First-principles data

compound & symmetry & method & result \\
\hline
HfZrO$_{4}$ & I4$_{1}$/a & DFT (r2SCAN) & modulus of rigidity (Hill average) 68.25 GPa; polycrystalline Young's modulus (Hill) 183.6 GPa; mixing enthalpy with respect to P42/nmc HfO$_{2}$ and P42/nmc ZrO$_{2}$ 0.847 meV atom⁻¹; Hill-averaged Poisson ratio 0.345 \\
Sc$_{6}$CuTe$_{2}$ & P-62m & MACE-MPA-0 (machine-learned potential) & modulus of rigidity (Hill average) 33.90 GPa; polycrystalline Young's modulus (Hill) 87.00 GPa; C11 101.4 GPa; C12 49.36 GPa; C13 48.86 GPa; C33 104.9 GPa \\
α-RbN$_{3}$ & - & DFT (r2SCAN) & modulus of rigidity (Hill average) 11.33 GPa; polycrystalline Young's modulus (Hill) 29.17 GPa; C11 40.25 GPa; C12 17.62 GPa; C13 14.91 GPa; C33 32.26 GPa \\
SbP$_{3}$ & R3 & PET-OMat-S (machine-learned potential) & modulus of rigidity (Hill average) 24.01 GPa; polycrystalline Young's modulus (Hill) 54.95 GPa; C11 55.46 GPa; C12 7.55 GPa; C13 8.91 GPa; C33 72.13 GPa \\
Cs$_{4}$Rb$_{4}$ZnHgBi$_{4}$ & C2/m & DFT (PBEsol) & modulus of rigidity (Hill average) 3.80 GPa; polycrystalline Young's modulus (Hill) 10.17 GPa; max. Γ phonon freq. (computed cell) 245.0 cm⁻¹; mixing enthalpy with respect to R-3m Cs$_{2}$Rb$_{2}$HgBi$_{2}$ and R-3m Cs$_{2}$Rb$_{2}$ZnBi$_{2}$ 0.763 meV atom⁻¹; Hill-averaged Poisson ratio 0.338; polycrystalline P-wave velocity 1.859 km/s \\
NaRhS2 & P-3m1 & MACE-MPA-0 (machine-learned potential) & modulus of rigidity (Hill average) 22.94 GPa; polycrystalline Young's modulus (Hill) 58.92 GPa; C11 112.8 GPa; C12 29.42 GPa; C13 21.11 GPa; C33 61.05 GPa \\
Ga5P2AsSb2 & Imm2 & DFT (PBEsol) & modulus of rigidity (Hill average) 39.76 GPa; polycrystalline Young's modulus (Hill) 99.28 GPa; Hill-averaged Poisson ratio 0.248; calculated Vickers hardness (empirical relation) 6.004 GPa; polycrystalline P-wave velocity 4.830 km/s \\
Sc$_{3}$Ni$_{4}$Ge$_{2}$Si$_{2}$ & Immm & MACE-MPA-0 (machine-learned potential) & modulus of rigidity (Hill average) 79.33 GPa; polycrystalline Young's modulus (Hill) 198.4 GPa; Hill-averaged Poisson ratio 0.251 \\
Ag$_{4}$ZnCdGe$_{2}$Se$_{6}$Te$_{2}$ & Pm & PET-OMAD-S (machine-learned potential) & modulus of rigidity (Hill average) 13.17 GPa; polycrystalline Young's modulus (Hill) 36.24 GPa; max. Γ phonon freq. (computed cell) 261.1 cm⁻¹; mixing enthalpy with respect to Amm2 Ag$_{2}$ZnGeSe$_{3}$Te and Amm2 Ag$_{2}$CdGeSe$_{3}$Te 0.699 meV atom⁻¹; Hill-averaged Poisson ratio 0.376; polycrystalline P-wave velocity 3.369 km/s \\
YInSe$_{2}$ & R3m & DFT (r2SCAN) & modulus of rigidity (Hill average) 18.95 GPa; polycrystalline Young's modulus (Hill) 48.76 GPa; C11 67.41 GPa; C12 23.20 GPa; C13 22.21 GPa; C33 72.47 GPa \\
FrLiZnSe$_{2}$ & I-4m2 & PET-MAD-S 1.6 (machine-learned potential) & modulus of rigidity (Hill average) 19.84 GPa; polycrystalline Young's modulus (Hill) 47.41 GPa; Hill-averaged Poisson ratio 0.195; polycrystalline P-wave velocity 3.087 km/s; transverse sound velocity v$_{t}$ of the polycrystalline aggregate 1.901 km/s; Debye temperature (elastic) 207.1 K \\
Pb$_{3}$Sn$_{3}$Te$_{2}$Se$_{4}$ & Cm & MACE-MPA-0 (machine-learned potential) & modulus of rigidity (Hill average) 13.71 GPa; polycrystalline Young's modulus (Hill) 35.82 GPa; max. Γ phonon freq. (computed cell) 158.8 cm⁻¹; mixing enthalpy with respect to P-3m1 PbSnTe$_{2}$ and P-3m1 PbSnSe$_{2}$ 11.48 meV atom⁻¹; Hill-averaged Poisson ratio 0.306; polycrystalline P-wave velocity 2.668 km/s \\
SrCo2Ga5 & Immm & MACE-MPA-0 (machine-learned potential) & modulus of rigidity (Hill average) 38.23 GPa; polycrystalline Young's modulus (Hill) 96.83 GPa; Hill-averaged Poisson ratio 0.267; polycrystalline P-wave velocity 4.315 km/s; transverse sound velocity v$_{t}$ of the polycrystalline aggregate 2.434 km/s; Debye temperature (elastic) 308.6 K \\
KLi2ScSb2 & C2/m & DFT (PBEsol) & modulus of rigidity (Hill average) 20.99 GPa; polycrystalline Young's modulus (Hill) 50.82 GPa; Hill-averaged Poisson ratio 0.211; polycrystalline P-wave velocity 3.901 km/s; transverse sound velocity v$_{t}$ of the polycrystalline aggregate 2.362 km/s; Debye temperature (elastic) 265.4 K \\
Ca$_{4}$ZnCdN$_{4}$ & Cmmm & PET-OMAD-S (machine-learned potential) & modulus of rigidity (Hill average) 40.45 GPa; polycrystalline Young's modulus (Hill) 104.2 GPa; max. Γ phonon freq. (computed cell) 637.2 cm⁻¹; mixing enthalpy with respect to I4/mmm Ca$_{2}$ZnN$_{2}$ and I4/mmm Ca$_{2}$CdN$_{2}$ 6.695 meV atom⁻¹; Hill-averaged Poisson ratio 0.288; polycrystalline P-wave velocity 5.795 km/s \\
Co$_{2}$PtNi$_{2}$ & I4/mmm & PET-OMat-S (machine-learned potential) & modulus of rigidity (Hill average) 92.07 GPa; polycrystalline Young's modulus (Hill) 240.6 GPa; C11 367.8 GPa; C12 106.1 GPa; C13 165.8 GPa; C33 262.7 GPa \\
Hf2TiCu4Si4 & Immm & PET-OMAD-S (machine-learned potential) & modulus of rigidity (Hill average) 73.53 GPa; polycrystalline Young's modulus (Hill) 188.3 GPa; max. Γ phonon freq. (computed cell) 402.9 cm⁻¹; mixing enthalpy with respect to Immm Hf$_{3}$Cu$_{4}$Si$_{4}$ and Immm Ti$_{3}$Cu$_{4}$Si$_{4}$ 11.63 meV atom⁻¹; Hill-averaged Poisson ratio 0.281; polycrystalline P-wave velocity 5.397 km/s \\
Y5SiSe5 & C2/m & SevenNet-l3i5 (machine-learned potential) & modulus of rigidity (Hill average) 30.67 GPa; polycrystalline Young's modulus (Hill) 78.74 GPa; Hill-averaged Poisson ratio 0.284; polycrystalline P-wave velocity 4.539 km/s; transverse sound velocity v$_{t}$ of the polycrystalline aggregate 2.494 km/s; Debye temperature (elastic) 277.4 K \\
MgZn$_{5}$STe$_{3}$Se$_{2}$ & Pm & SevenNet-l3i5+D3(BJ) (machine-learned potential) & modulus of rigidity (Hill average) 17.74 GPa; polycrystalline Young's modulus (Hill) 48.18 GPa; max. Γ phonon freq. (computed cell) 326.5 cm⁻¹; mixing enthalpy with respect to Pm MgZn$_{5}$SSe$_{5}$ and Pm MgZn$_{5}$STe$_{5}$ 15.54 meV atom⁻¹; Hill-averaged Poisson ratio 0.358; polycrystalline P-wave velocity 3.992 km/s \\
Pd$_{2}$Ni$_{2}$AgIn$_{5}$ & P3m1 & MACE-MPA-0 (machine-learned potential) & modulus of rigidity (Hill average) 33.57 GPa; polycrystalline Young's modulus (Hill) 88.91 GPa; C11 124.2 GPa; C12 69.83 GPa; C13 51.74 GPa; C33 164.8 GPa \\
ZrTaCSn & P-3m1 & PET-OMAD-S (machine-learned potential) & modulus of rigidity (Hill average) 77.50 GPa; polycrystalline Young's modulus (Hill) 197.7 GPa; C11 229.6 GPa; C12 86.95 GPa; C13 113.0 GPa; C33 237.8 GPa \\
AgInSn & P2/m & DFT (PBEsol) & modulus of rigidity (Hill average) 16.43 GPa; polycrystalline Young's modulus (Hill) 45.28 GPa; Hill-averaged Poisson ratio 0.378; polycrystalline P-wave velocity 3.156 km/s; transverse sound velocity v$_{t}$ of the polycrystalline aggregate 1.397 km/s; Debye temperature (elastic) 166.4 K \\
Y$_{4}$IrAg$_{3}$ & P4/mmm & PET-OMat-S (machine-learned potential) & modulus of rigidity (Hill average) 20.78 GPa; polycrystalline Young's modulus (Hill) 56.97 GPa; C11 84.57 GPa; C12 72.86 GPa; C13 61.61 GPa; C33 98.42 GPa \\
SnGeC$_{4}$Si$_{2}$ & I-4 & SevenNet-0 (machine-learned potential) & modulus of rigidity (Hill average) 104.6 GPa; polycrystalline Young's modulus (Hill) 265.9 GPa; C11 275.8 GPa; C12 154.8 GPa; C13 150.8 GPa; C33 275.1 GPa \\